| Formula | Space group | Case | Functional | Electron affinity (EA) [eV] |
|---|---|---|---|---|
| (11-20)-oriented ordered InAs₀.₈Sb₀.₂ surface | R3m | 4.4 Å slab | PBEsol | 3.66 |